crystal, space group, case, method, result
NaVS2, "C2/m, no. 12", +1.5% biaxial strain in the (001) plane, PBE, total magnetic moment per atom 0.00 μB per atom
2H-germanium, -, +1.2% biaxial strain in the (0001) plane, HSE06, calculated Eg 0.18 eV